Simulation summary

formula; space group; case; theory; remark; result
La3Au2Ag3; P-62m; -; PET-MAD-S 1.6 (machine-learned potential); -; min. optical phonon freq. at Γ (imag. as negative) 51.81 cm⁻¹
RbHgF2Br; P21/m; (010) surface, 9.7 Å film; HSE06; -; computed E_g (direct) 3.808 eV
Nb7Mo; I4/mmm; W substituting for Mo, 1 in 4; HSE06; -; DOS near E_F (about ±0.4 eV) 1.073 states/eV per atom
Pt2Ag; P21/m; -; HSE06; -; DOS near E_F (about ±0.4 eV) 0.661 states/eV per atom
La2PtPdP2; P-6m2; -; r²SCAN+SOC; -; DOS near E_F (about ±0.4 eV) 0.330 states/eV per atom
Sc2RuZn4; P4/nmm; -; PBEsol; -; volume 15.7 Å³/atom
SbS; Cm; -; OFR2; doubtful; DOS near E_F (about ±0.4 eV) 0.137 states/eV per atom
Ca2HfZrSb4; P2/m; neutral Hf_{Ca} defect (site 1 of 2), vs. pure elements, 32 atoms/cell; PBEsol; -; formation energy 1.41 eV